Computed values

Crystal	Space group	Functional	Elastic stiffness c44 [GPa]
InGaS2	P63mc, #186	PET-MAD-S 1.6+D3(BJ) (machine-learned potential)	11.01